Computed values

Compound	Space group	Functional	Remark	Result
YAg3F6	R-3c, No. 167	r2SCAN	has imaginary modes	largest imaginary phonon frequency -36 cm^-1; highest phonon frequency ω_max 490 cm^-1
Ba2Cu2IrO6	R-3m, No. 166	r2SCAN	has imaginary modes	largest imaginary phonon frequency -90 cm^-1
BiCuTeO6	Pc	r2SCAN	has imaginary modes	largest imaginary phonon frequency -115 cm^-1
NbP2O7	Pca21, No. 29	r2SCAN	has imaginary modes	largest imaginary phonon frequency -64 cm^-1; highest phonon frequency ω_max 1285 cm^-1; highest zone-centre LO frequency 1285 cm^-1
NaTb(SO4)2·H2O	P3121, No. 152	r2SCAN	has imaginary modes	largest imaginary phonon frequency -145 cm^-1; highest phonon frequency ω_max 3805 cm^-1; highest zone-centre LO frequency 3805 cm^-1
NH4Li2Be2F7	Pnma	r2SCAN	has imaginary modes	largest imaginary phonon frequency -255 cm^-1; highest phonon frequency ω_max 3465 cm^-1; highest zone-centre LO frequency 3465 cm^-1
SrFeN3	Cmcm, No. 63	r2SCAN	has imaginary modes	largest imaginary phonon frequency -114 cm^-1
AgGeF5	C2/c, No. 15	r2SCAN	has imaginary modes	largest imaginary phonon frequency -43 cm^-1; highest phonon frequency ω_max 726 cm^-1; highest zone-centre LO frequency 726 cm^-1
Ba2MnInS5	Cmc21, No. 36	r²SCAN+rVV10	has imaginary modes	largest imaginary phonon frequency -15 cm^-1; highest phonon frequency ω_max 363 cm^-1; highest zone-centre LO frequency 361 cm^-1
Sn3Sb2Se6	P-3, No. 147	r²SCAN+rVV10	has imaginary modes	largest imaginary phonon frequency -12 cm^-1
Ta2Mo2O11	R-3m	r²SCAN+rVV10	has imaginary modes	largest imaginary phonon frequency -39 cm^-1; highest phonon frequency ω_max 1061 cm^-1
BaFe(AsO4)2	C2/m, No. 12	r²SCAN+U	has imaginary modes	largest imaginary phonon frequency -78 cm^-1; highest phonon frequency ω_max 893 cm^-1; highest zone-centre LO frequency 893 cm^-1
Pb2ZrTiO6	P4mm, No. 99	r2SCAN	has imaginary modes	largest imaginary phonon frequency -19 cm^-1; highest phonon frequency ω_max 830 cm^-1; highest zone-centre LO frequency 830 cm^-1
PbZrO3	Pba2, No. 32	r2SCAN	has imaginary modes	largest imaginary phonon frequency -15 cm^-1; highest phonon frequency ω_max 796 cm^-1; highest zone-centre LO frequency 777 cm^-1
rock-salt CdTe	-	r²SCAN+rVV10	has imaginary modes	largest imaginary phonon frequency -24 cm^-1; highest phonon frequency ω_max 130 cm^-1
C6H8MnN2O4S	Cmcm, No. 63	r²SCAN+rVV10	has imaginary modes	largest imaginary phonon frequency -49 cm^-1; highest phonon frequency ω_max 3517 cm^-1; highest zone-centre LO frequency 3517 cm^-1